Computed values

Task: estimate the DFT (PBE) result for Ga4Al2P3As3 [P3m1, No. 156].
Answer: lowest optical phonon frequency at Γ (imaginary shown as negative) 41.15 cm^-1

Q: What does DFT (PBEsol) give for B4Sb3P [P-43m, No. 215]?
A: The calculated smallest direct gap is 0.833 eV.

Q: What does GFN1-xTB (tight binding) give for AlGaAs2 [Pmc21, No. 26]?
A: The total-energy difference E − E(ordered Cm) is -1.663 meV atom⁻¹.

Task: estimate the r2SCAN meta-GGA result for HfTi2V2N5 [R-3m, No. 166] (under uniaxial strain of -1.6% in the [0001] direction).
Answer: average Poisson strain 0.502 %